Simulation summary

With r2SCAN, we obtain for Mg4PtCuGe2 (magnesium platinum copper germanide) (space group P-6m2) a formation energy of -0.3 eV/atom.

Calculations on Sc2RuNi intermetallic (space group P4/mmm) with BEEF-vdW yield a formation energy of -0.6 eV/atom.

With r2SCAN+D3(BJ), we obtain for AsSeF (space group P2_1/m) a formation energy of -1.0 eV/atom.

With r2SCAN-L, we obtain for TiRu2Pt2Al3 intermetallic (space group P4mm) a formation energy of -0.9 eV/atom.

With rSCAN, we obtain for ZrAuCuAl intermetallic (space group F-43m) (remark: doubtful: it includes the strain energy of another functional's geometry) a formation energy of -0.5 eV/atom.

With r2SCAN+rVV10, we obtain for Mo3Se4Te2 (space group P-3m1) a formation energy of -0.4 eV/atom.

Calculations on AlTaO4 (aluminum tantalum oxide) (space group Cmmm) with revTPSS yield a formation energy of -2.9 eV/atom.

Calculations on Ni3CuAl2 intermetallic (space group P4/mmm) with HSE06 yield a formation energy of -0.5 eV/atom.

Calculations on GaMn2C MAX phase (space group P6_3/mmc) with r2SCAN yield a formation energy of -0.2 eV/atom.

Calculations on L12 SnNi3 with SevenNet-0 (machine-learned potential) yield a formation energy of -0.2 eV/atom. Experimentally, SnNi3 (LT, P63/mmc) has a formation enthalpy of -93.8 kJ/mol (298 K).

Calculations on LiAuO2 (space group C2/m) with SevenNet-l3i5+D3(BJ) (machine-learned potential) yield a formation energy of -0.8 eV/atom.

Calculations on ordered Si0.125Ge0.875 (space group I-42m) with r2SCAN yield a formation energy of 0.0 eV/atom.

With SevenNet-0 (machine-learned potential), we obtain for CaO3 (calcium oxide) (space group Aea2) a formation energy of -1.4 eV/atom.

Calculations on SnCaAs2O8 (space group C2/m) with revTPSS (remark: doubtful: it includes the strain energy of another functional's geometry) yield a formation energy of -1.7 eV/atom.

With r2SCAN, we obtain for ZrIrSb (space group F-43m) a formation energy of -1.1 eV/atom.

Calculations on SOBr2 (space group P21/m) with r2SCAN+D3(BJ) yield a formation energy of -0.6 eV/atom.